DFT-r2SCAN predicts that the Sm/6H-SiC (000-1) contact has an interface energy of 1.04 J/m².
DFT-r2SCAN predicts that the ZrW2/BeTe (001) contact has an interface energy of 0.68 J/m².